## rhombohedral BiFeO3 (space group R3c), (0001) surface
r²SCAN+U results
surface energy per unit area: 1.06 J/m²

## orthorhombic Sr2C2O6 (space group Cmmm)
DD-RSH-CAM with spin-orbit coupling results
offset of the lowest direct gap above the band gap calculated with DD-RSH-CAM: 0.27 eV